r2SCAN gives Ba2BeN2 [I4/mmm] a volume of 20.4 Å³ per atom.
DD-r2SCANH gives BiSrBS₄ [C2/m] ((100) biaxial strain, ε = -1.2%) a calculated smallest direct gap of 2.996 eV.
PBEsol gives AgNaCl₂ [P4̄m2] (remark: doubtful) a hole mass (harmonic mean over directions) of 1.909 m_e, a longitudinal speed of sound in a polycrystal of 2.864 km/s and a transverse speed of sound in a polycrystal of 0.946 km/s.
r2SCAN gives Zn₂SSe [R3m] ((0001) biaxial strain, ε = +1%) a volume of 21.4 Å³ per atom.
vdW-DF-cx predicts that Au₂Nb₃Ta [Amm2] (fixed TaMo₃Au₂ cell) has a density of states within about 0.2 eV of the Fermi level of 0.560 states/eV per atom.
PBEsol gives MnPdLaGe₂ [I4̄m2] a net moment of 0.73 μB per atom.
LDA gives CdCN₂ [R3̄m] a static permittivity of 11.4.
r2SCAN gives ScCsTe₂ [R3̄m] a volume of 36.4 Å³ per atom.